DFT results

## hydroxylated (-111) surface of monoclinic HfO2 with 2.3 terminal and 2.3 bridging OH groups per nm², C atom (bonded to H and 2 C; one of 4 alike) of intact adsorbed benzotriazole, 0.76 nm⁻² coverage
HSE06 ΔSCF on r²SCAN+rVV10 geometries results
remark: its lab check passed, but had no case like this
core-level C 1s binding energy (from the vacuum level of the adsorbate-free surface, calibrated to one measured line): 290.46 eV

## amorphous Al2O3 with 7.2 OH per nm², C atom (bonded to H and 2 C; C-C 1.38 to 1.43 Å; one of 4 alike) of intact adsorbed MgCp2, coverage 0.90 per nm²
r²SCAN ΔSCF on r²SCAN+rVV10 geometries results
remark: its lab check passed, but had no case like this; one small patch, and a learned potential made the glass; the surface is metastable, as it has a lower form; partly dissociated, with a bond stretched by over 18%; a bond of the surface opens
core-level C 1s binding energy (from the vacuum level of the adsorbate-free surface, calibrated to one measured line): 288.35 eV

## a-SiO2 with CH3 bonded to surface Si at 4.1 groups/nm², C atom (in C5H8O2; bonded to 3 H and C; one of 2 alike) of reacted acetylacetone (enol) (turned into C6H11O2 (with CH3 from the slab, on Si)), 0.69 nm⁻² coverage
r²SCAN ΔSCF on r²SCAN+rVV10 geometries results
remark: its lab check passed, but had no case like this; one small patch, and a learned potential made the glass; other products may be lower
core-level C 1s binding energy (from the vacuum level of the adsorbate-free surface, calibrated to one measured line): 289.83 eV

## Ru(0001) (clean surface), C atom (in CO; bonded to O, and to Ru of the surface; one of 2 alike) of the adsorbed product of the step W(CO)5* → W(CO)4* + CO* (earlier: W(CO)6 dissociates at its bond to CO), 0.99 nm⁻² coverage
RPBE ΔSCF on r²SCAN+rVV10 geometries results
remark: its lab check passed, but had no case like this; the product may have lower forms
core-level C 1s binding energy (from the Fermi level, calibrated to one measured line): 285.41 eV

## unpassivated silicon (100) in the p(2×2) tilted-dimer structure, C atom (bonded to H and 2 C, and to Si of the surface; one of 2 alike) of intact adsorbed thiophene, 0.85 nm⁻² coverage
r²SCAN ΔSCF on r²SCAN+rVV10 geometries results
remark: its lab check passed, but had no case like this
core-level C 1s binding energy (from the vacuum level of the adsorbate-free surface, calibrated to one measured line): 289.21 eV

## Ir(111), with a quarter layer of O in fcc hollows (2×2), C atom (bonded to H, 2 C and Ru; one of 7 alike) of intact adsorbed Ru(EtCp)2, coverage 0.98 per nm²
RPBE ΔSCF on r²SCAN+rVV10 geometries results
remark: its lab check passed, but had no case like this; partly dissociated, with a bond stretched by over 18%; the hole is probably overscreened in this small cell
core-level C 1s binding energy (from the Fermi level, calibrated to one measured line): 285.06 eV

## Mo(110) (clean surface), C atom (in CH3S; bonded to 3 H and S) of reacted MeSH (split into CH3S (on Mo) and H (on Mo)), 0.89 nm⁻² coverage
RPBE ΔSCF on r²SCAN+rVV10 geometries results
remark: its lab check passed, but had no case like this; other products may be lower
core-level C 1s binding energy (from the Fermi level, calibrated to one measured line): 284.89 eV

## hydroxylated w-ZnO(0001) with a bridging OH coverage of 5.6 nm⁻², C atom (in C2H3O2; bonded to 3 H and C) of reacted acetic acid (split into C2H3O2 (on Zn) and H (on O)), 0.92 nm⁻² coverage
r²SCAN ΔSCF on r²SCAN+rVV10 geometries results
remark: the slab has an unscreened polarization field; the slab's own field lowers the top's lines by roughly 0.2 eV against the substrate's; other products may be lower
core-level C 1s binding energy (from the vacuum level of the adsorbate-free surface, calibrated to one measured line): 289.03 eV

## Cu(111) (clean surface), C atom (bonded to O and 2 C, and to Cu of the surface; C-O 1.44 Å, C-C 1.47 to 1.52 Å, C-surface Cu 2.05 Å) of intact adsorbed hexafluoroacetylacetone (enol), 1.14 nm⁻² coverage
r²SCAN ΔSCF on r²SCAN+rVV10 geometries results
remark: its lab check passed, but had no case like this
core-level C 1s binding energy (from the Fermi level, calibrated to one measured line): 285.33 eV

## bare CoSi2(111), ending in a Si-Co-Si trilayer, C atom (in C3H5O; bonded to O and C, and to Co of the surface) of reacted EtCOOH (split into C3H5O (on Co and Si) and OH (on Si)), coverage 0.91 per nm²
r²SCAN ΔSCF on r²SCAN+rVV10 geometries results
remark: its lab check passed, but had no case like this; other products may be lower
core-level C 1s binding energy (from the Fermi level, calibrated to one measured line): 285.05 eV